[optB88-vdW//r²SCAN+rVV10] disordered RuO2 layer on Ru(0001), with 3.8 OH per nm² (a model of ruthenium's native oxide), reaction C2H3O2* + H2O → AcOH + OH* at a full inhibitor layer of acetic acid (bound by AcOH + OH* → C2H3O2* + H2O; 3.8 per nm²), 1.57 nm² cell (remark: r2SCAN+rVV10 missed its lab check on layers' densities and losses; its electronic state is in doubt; one patch of a glass that a learned potential made): annealed-surface reaction energy, separated reactants to separated products = 0.73 eV
[optB88-vdW//r²SCAN+rVV10] W (110), bare, reaction WF6 → WF5* + F* at a full inhibitor layer of acetylacetone (enol) (bound by Hacac → C5H7O2* + ½ H2; 2.7 per nm²), 1.48 nm² cell (remark: not checked against measurements; the inhibitors move aside, over an unknown barrier): energy of the adsorbed products relative to the separated reactants = 0.66 eV
[optB88-vdW//r²SCAN+rVV10] α-cristobalite SiO2(101) with 4.9 NH2 per nm², reaction N-H* + MoOCl4 → N-MoOCl3* + HCl, 1.63 nm² cell (remark: not checked against measurements; the adsorbed by-product has given its proton to another atom; the slab has a lower form; the surface is metastable, as it has a lower form): energy of the adsorbed products relative to the separated reactants = -1.36 eV, E_des of the gaseous product = 0.94 eV
[optB88-vdW//r²SCAN+rVV10] Mo (110), bare, reaction MoF6 → MoF4* + F* + F* at a full inhibitor layer of pyridine (bound by pyridine → C5H4N* + ½ H2; 4.6 per nm²), 1.54 nm² cell (remark: not checked against measurements; the inhibitors move aside, over an unknown barrier): energy of the adsorbed products relative to the separated reactants = -1.86 eV
[optB88-vdW//r²SCAN+rVV10] bare Co(0001), reaction [C5H7O2]* + CoCp(CO)2 → [C5H7O2]Co(C5H5)(CO)* + CO (CoCp(CO)2 = dicarbonyl(cyclopentadienyl)cobalt) at a full inhibitor layer of acetylacetone (enol) (bound by Hacac → C5H7O2* + ½ H2; 2.7 per nm²), 1.47 nm² cell (remark: not checked against measurements): energy of the adsorbed products relative to the separated reactants = 1.31 eV, overall reaction energy, separated reactants to separated products = 1.45 eV
[optB88-vdW//r²SCAN+rVV10] (2×1)-reconstructed Si(100) with each dimer capped by one NH2 and one H (NH2 groups all on the same side of the row), reaction Si-H* + MoCl5 → Si-Cl* + MoHCl4, 1.18 nm² cell (remark: not checked against measurements): energy of the adsorbed products relative to the separated reactants = -0.95 eV, overall reaction energy, separated reactants to separated products = -0.25 eV, E_des of the gaseous product = 0.70 eV
[r²SCAN+rVV10] non-crystalline Al2O3 with 7.2 surface OH groups per square nanometer, reaction Ru(acac)2(CO)2 → Ru(acac)2(CO)* + CO (Ru(acac)2(CO)2 = bis(acetylacetonato)dicarbonylruthenium), 2.22 nm² cell (remark: not checked against measurements; one patch of a glass that a learned potential made; the slab has a lower form): overall reaction energy, separated reactants to separated products = 0.00 eV
[HSE06-D3(BJ)//r²SCAN+rVV10] amorphous Si3N4 with 4.3 F and 4.3 NH per nm², reaction Ru(PhEt)(Et-chd) → Ru(PhEt)* + Et-chd (Ru(PhEt)(Et-chd) = (1-ethyl-1,4-cyclohexadiene)(ethylbenzene)ruthenium), 1.16 nm² cell (remark: not checked against measurements; its edge-sharing tetrahedra may be unusually reactive; one patch of a glass that a learned potential made; the slab has a lower form): energy of the adsorbed products relative to the separated reactants = -0.35 eV, overall reaction energy, separated reactants to separated products = 0.19 eV, E_des of the gaseous product = 0.54 eV
[ωB97M-V//r²SCAN+rVV10] amorphous HfO2 slab terminated by 6.7 F per nm², reaction [C4H9S]* + MoO2Cl2 → Cl* + [C4H9S]MoO2Cl at a full inhibitor layer of butanethiol (bound by BuSH + F* → C4H9S* + HF; 4.2 per nm²), less one molecule per cell,, 1.19 nm² cell (remark: not checked against measurements; one patch of a glass that a learned potential made; other bonds change too; the slab has a lower form): energy of the adsorbed products relative to the separated reactants = -0.97 eV, overall reaction energy, separated reactants to separated products = 0.44 eV
[rev-vdW-DF2//r²SCAN+rVV10] bare Ru(0001), reaction Hf(NMe2)4 → Hf(NMe2)3* + NMe2* (Hf(NMe2)4 = tetrakis(dimethylamido)hafnium) at a full inhibitor layer of p-toluidine (bound by toluidine → C7H8N* + ½ H2; 1.9 per nm²), 1.57 nm² cell (remark: not checked against measurements; the inhibitors move aside, over an unknown barrier): energy of the adsorbed products relative to the separated reactants = 0.28 eV
[optB88-vdW//r²SCAN+rVV10] bare TiN(100) surface, reaction LaCp3 → La(C5H5)2* + C5H5* (LaCp3 = tris(cyclopentadienyl)lanthanum), 1.16 nm² cell (remark: not checked against measurements; the path was followed in a higher electronic state): energy of the adsorbed products relative to the separated reactants = -1.00 eV
[optB88-vdW//r²SCAN+rVV10] bare C54 TiSi2(001) surface, reaction C3H9Si* → CH3* + C2H6Si* at a full inhibitor layer of (dimethylamino)trimethylsilane (bound by SiMe3(NMe2) → SiC3H9* + C2H6N*; 1.3 per nm²), 1.57 nm² cell (remark: r2SCAN+rVV10 missed its lab check on layers' densities and losses; the products may lie far above their lowest places; the slab has a lower form): reaction energy to the adsorbed products = 0.56 eV
[rev-vdW-DF2//r²SCAN+rVV10] Cu (111), bare, reaction C8H17S* + H2O → OctSH + OH* at a full inhibitor layer of 1-octanethiol (bound by OctSH → C8H17S* + ½ H2; 6.1 per nm²), 1.48 nm² cell (remark: r2SCAN+rVV10 missed its lab check on layers' densities and losses): energy of the adsorbed products relative to the separated reactants = 0.89 eV, overall reaction energy, separated reactants to separated products = 2.27 eV, annealed-surface reaction energy, separated reactants to separated products = 2.07 eV, E_des of the gaseous product = 1.37 eV
[r²SCAN+rVV10] amorphous InGaZnO4 with 6.9 OH per nm², reaction [C6H6N]* + Ru(tmm)(CO)3 → [C6H6N]Ru(tmm)(CO)2* + CO (Ru(tmm)(CO)3 = tricarbonyl(trimethylenemethane)ruthenium) at a full inhibitor layer of aniline (bound by aniline + OH* → C6H6N* + H2O; 4.3 per nm²), less one molecule per cell,, 1.16 nm² cell (remark: not checked against measurements; a spectator ligand has slipped on or left its metal; one patch of a glass that a learned potential made; the slab has a lower form): energy of the adsorbed products relative to the separated reactants = 2.60 eV, overall reaction energy, separated reactants to separated products = 2.77 eV
[rev-vdW-DF2//r²SCAN+rVV10] amorphous WO3, OH coverage 4.1 nm⁻² (native WOx model), reaction O-[C5H13O2Si]* + MoCl5 → O-MoCl4* + [C5H13O2Si]Cl at a full inhibitor layer of trimethoxy(propyl)silane (bound by Si(nPr)(OMe)3 + H* → SiC5H13O2* + CH4O; 2.0 per nm²), less one molecule per cell,, 1.46 nm² cell (remark: not checked against measurements; one patch of a glass that a learned potential made): energy of the adsorbed products relative to the separated reactants = -0.17 eV
[rev-vdW-DF2//r²SCAN+rVV10] uncovered cubic TaN(100) in a distorted form, reaction Ta(NMe2)5 → Ta(NMe2)4* + NMe2* (Ta(NMe2)5 = pentakis(dimethylamido)tantalum) at a full inhibitor layer of aniline (bound by aniline → C6H6N* + ½ H2; 3.9 per nm²), less one molecule per cell,, 1.54 nm² cell (remark: not checked against measurements; a product has no bond to the surface, and might desorb; its electronic state is in doubt; the ideal slab's distortion is peculiar to this cell): energy of the adsorbed products relative to the separated reactants = 0.07 eV
[optB88-vdW//r²SCAN+rVV10] Si0.5Ge0.5(100)-(2×1), with one Cl on each dimer atom, reaction Cl* + SiH3Cl → H* + SiH2Cl2, 1.22 nm² cell (remark: not checked against measurements; one random arrangement of the alloy): energy of the adsorbed products relative to the separated reactants = -0.16 eV, overall reaction energy, separated reactants to separated products = -0.04 eV, E_des of the gaseous product = 0.12 eV
[rev-vdW-DF2//r²SCAN+rVV10] wz-CoO(0001) with 5.7 bridging OH nm⁻², as a model of the native oxide on cobalt, reaction Ru(tmm)(CO)3 → Ru(tmm)(CO)2* + CO (Ru(tmm)(CO)3 = tricarbonyl(trimethylenemethane)ruthenium) at a full inhibitor layer of aniline (bound by aniline + OH* → C6H6N* + H2O; 3.6 per nm²), 1.40 nm² cell (remark: not checked against measurements; this method nearly closes the oxide's gap): energy of the adsorbed products relative to the separated reactants = 1.91 eV, overall reaction energy, separated reactants to separated products = 1.82 eV